Calculated properties

1. niobium tungsten selenide (NbWSe4) (space group Pmmn), neutral Li at an interstitial site (Li_i), 24-atom cell: GFN1-xTB (tight binding) DOS near E_F (about ±0.4 eV) 0.457 states/eV per atom